Simulation summary

formula  case  theory  remark  result
reduced-density amorphous InGaZnO4 (ρ = 5.24 g cm⁻³)  O atom (bonded to 1 Ga and 3 Zn at 1.83 to 2.15 Å), defect-free, melt-quenched sample 4  r²SCAN with semicore states  such values missed their lab check; a learned potential made the glass  ¹⁷O C_Q 3.30 MHz
amorphous In-Ga-Zn oxide (In:Ga:Zn = 3:2:1)  O atom (bonded to 2 In, 1 Ga and 1 Zn; 3.65 Å from the defect) at interstitial H (charge -1; as a hydroxyl; nearest metals Ga at 2.3 Å, Zn at 2.5 Å, Ga at 2.6 Å, In at 2.8 Å and In at 2.8 Å)  DFT (r2SCAN)  such values missed their lab check; a learned potential made the glass; metals trap two of the electrons, and in HSE06 such forms are almost never as stable as charge +1; includes a lasting rearrangement of the glass  ¹⁷O C_Q 3.10 MHz; EFG asymmetry parameter η 0.20
amorphous In-Ga-Zn-O (In:Ga:Zn = 2:1:1)  O atom (bonded to 2 In and 1 Ga; to 3 In and 1 Ga without the defect; 3.88 Å from the defect) at an O vacancy (charge +2; the missing O was bonded to 2 In and 1 Ga; nearest metals In at 2.3 Å, Ga at 2.4 Å, In at 2.4 Å, In at 2.7 Å and Ga at 3.5 Å)  LAK on r²SCAN geometries  such values missed their lab check; a learned potential made the glass; includes a lasting rearrangement of the glass; the sign means little, as η is near 1  ¹⁷O C_Q -4.57 MHz
amorphous In-Ga-Zn-O (In:Ga:Zn = 1:3:2)  O atom (bonded to 2 Ga and 1 Zn at 1.82 to 1.96 Å), defect-free, melt-quenched sample 7  HSE06 on r²SCAN geometries  such values missed their lab check; a learned potential made the glass  ¹⁷O C_Q 5.94 MHz
amorphous In-Ga-Zn oxide (In:Ga:Zn = 2:1:3)  O atom (bonded to 1 Ga and 2 Zn; 2.69 Å from the defect) at an O vacancy holding one H (charge -1; as H on metal; the missing O was bonded to 1 In, 1 Ga and 2 Zn; nearest metals In at 1.9 Å, Ga at 1.9 Å, Zn at 2.4 Å, Zn at 2.4 Å and Zn at 3.4 Å)  DFT (r2SCAN)  such values missed their lab check; a learned potential made the glass; it may ionize in a larger cell; metals trap two of the electrons, and in HSE06 such forms are almost never as stable as charge +1  ¹⁷O C_Q -2.09 MHz; EFG asymmetry parameter η 0.31
amorphous oxide of In and Ga in the atomic ratio 1:5  O atom (bonded to 1 In and 2 Ga; 2.70 Å from the defect) at an O vacancy holding one H (charge -1; as H on metal; the missing O was bonded to 3 Ga; nearest metals Ga at 1.9 Å, Ga at 2.0 Å, Ga at 2.6 Å, Ga at 3.2 Å and Ga at 3.4 Å)  HSE06 on r²SCAN geometries  such values missed their lab check; a learned potential made the glass; metals trap two of the electrons, and in HSE06 such forms are almost never as stable as charge +1  ¹⁷O C_Q 5.11 MHz
amorphous In-Ga-Zn-O (In:Ga:Zn = 10:1:1)  O atom (bonded to 2 Ga and 1 Zn; 2.84 Å from the defect) at an O vacancy holding two H (charge 0; as two H on metals; the missing O was bonded to 2 In, 1 Ga and 1 Zn; nearest metals Ga at 2.2 Å, Zn at 2.2 Å, In at 2.2 Å, In at 2.3 Å and In at 3.6 Å)  LAK on r²SCAN geometries  such values missed their lab check; a learned potential made the glass  ¹⁷O C_Q 4.10 MHz
amorphous oxide of In and Zn in the atomic ratio 5:1  O atom (bonded to 3 In at 2.07 to 2.09 Å), defect-free, melt-quenched sample 2  LAK on r²SCAN geometries  such values missed their lab check; a learned potential made the glass  ¹⁷O C_Q 4.13 MHz
amorphous In-Ga-Zn-O (In:Ga:Zn = 1:4:1)  O atom (bonded to 2 In and 1 Ga; 2.42 Å from the defect) at interstitial H (charge +1; as a hydroxyl; nearest metals In at 2.5 Å, In at 2.7 Å, Ga at 3.0 Å, In at 3.2 Å and In at 3.3 Å)  LAK on r²SCAN geometries  such values missed their lab check; a learned potential made the glass  ¹⁷O C_Q 4.72 MHz
amorphous In-Ga-Zn-O (In:Ga:Zn = 2:2:1)  O atom (bonded to 3 In; 3.00 Å from the defect) (the lower in coupling of 2 such) at interstitial H (charge -1; as H on metal; nearest metals In at 1.8 Å, Ga at 2.7 Å, In at 2.9 Å, Ga at 3.3 Å and Ga at 3.7 Å)  DFT (r2SCAN)  such values missed their lab check; a learned potential made the glass; usually not the lowest form at this charge; includes a lasting rearrangement of the glass  ¹⁷O C_Q 3.79 MHz; EFG asymmetry parameter η 0.58
amorphous oxide of In and Zn in the atomic ratio 1:3  O atom (bonded to 4 Zn; 3.18 Å from the defect) at interstitial H (charge -1; as a hydroxyl; nearest metals In at 2.4 Å, Zn at 2.5 Å, Zn at 2.6 Å, Zn at 2.8 Å and Zn at 2.9 Å)  HSE06 on r²SCAN geometries  such values missed their lab check; a learned potential made the glass; it may ionize in a larger cell; metals trap two of the electrons, and in HSE06 such forms are almost never as stable as charge +1; includes a lasting rearrangement of the glass  ¹⁷O C_Q -2.18 MHz
amorphous In-Ga-Zn-O (In:Ga:Zn = 5:1:6)  O atom (bonded to 1 In and 3 Zn; to 2 In and 2 Zn without the defect; 3.96 Å from the defect) at an O vacancy holding two H (charge 0; as two H on metals; the missing O was bonded to 2 In and 1 Ga; nearest metals Ga at 1.8 Å, In at 2.1 Å, Zn at 3.0 Å, In at 3.2 Å and Zn at 3.4 Å)  DFT (r2SCAN)  such values missed their lab check; a learned potential made the glass; includes a lasting rearrangement of the glass  ¹⁷O C_Q 1.60 MHz; EFG asymmetry parameter η 0.84
amorphous oxide of Ga and Zn in the atomic ratio 1:1  O atom (bonded to 2 Ga and 1 Zn at 1.86 to 1.93 Å), defect-free, melt-quenched sample 2  LAK on r²SCAN geometries  such values missed their lab check; a learned potential made the glass  ¹⁷O C_Q 4.40 MHz
amorphous oxide of Ga and Zn in the atomic ratio 1:2  O atom (bonded to 1 Ga and 3 Zn; 3.41 Å from the defect) at an O vacancy (charge 0; the missing O was bonded to 1 Ga and 2 Zn; nearest metals Zn at 1.4 Å, Ga at 1.5 Å, Zn at 2.2 Å, Ga at 3.2 Å and Ga at 3.5 Å)  HSE06 on r²SCAN geometries  such values missed their lab check; a learned potential made the glass  ¹⁷O C_Q 2.70 MHz
amorphous In-Ga-Zn-O (In:Ga:Zn = 3:1:1)  O atom (bonded to 4 In at 2.18 to 2.29 Å), defect-free, melt-quenched sample 1  LAK on r²SCAN geometries  such values missed their lab check; a learned potential made the glass; the sign means little, as η is near 1  ¹⁷O C_Q -2.28 MHz
amorphous In-Ga oxide (In:Ga = 3:1)  O atom (bonded to 4 In; 3.41 Å from the defect) at an O vacancy (charge 0; the missing O was bonded to 3 In; nearest metals In at 1.7 Å, In at 2.0 Å, In at 2.1 Å, In at 3.7 Å and In at 3.7 Å)  LAK on r²SCAN geometries  such values missed their lab check; a learned potential made the glass; the structure isn't a minimum in HSE06; it may ionize in a larger cell  ¹⁷O C_Q -1.21 MHz